Simulation summary

barium strontium hafnium oxide BaSrHf2O6 (Fm-3m, No. 225) | PET-OMAD-S+D3(BJ) (machine-learned potential) | mean atomic volume: 13.8 Å^3/atom
Cu-Ni-Sn compound Cu2Ni3Sn2 (Cm, No. 8), +1.2% (100) biaxial strain | PET-OMAD-S (machine-learned potential) | mean atomic volume: 14.6 Å^3/atom
HfW2CN2 (P3m1, No. 156), at a pressure of 12 GPa | r²SCAN | mean atomic volume: 10.4 Å^3/atom
PbGeSi6 (P3m1, No. 156) | PET-MAD-S 1.6 (machine-learned potential) | mean atomic volume: 22.7 Å^3/atom
magnesium zinc selenide MgZnSe2 (R3m, No. 160), at a pressure of 0.5 GPa | PET-OMat-S (machine-learned potential) | mean atomic volume: 25.0 Å^3/atom
CoNiGeSi (P21, No. 4) | PET-OMat-S (machine-learned potential) | mean atomic volume: 12.0 Å^3/atom
InGa2AlP4 (Pm), +1.5% biaxial strain in the (010) plane | GFN1-xTB (tight binding) | mean atomic volume: 23.4 Å^3/atom
sodium calcium tantalum oxide NaCa2Ta3O10 (P4/mmm, No. 123) | GGA-PBE | mean atomic volume: 14.5 Å^3/atom